First-principles data

## AlIn2As3 (space group Cmc21, no. 36)
LDA results
remark: doubtful: it includes the strain energy of another functional's geometry
mixing enthalpy with respect to P63mc InAs and P63mc AlAs: -1.632 meV per atom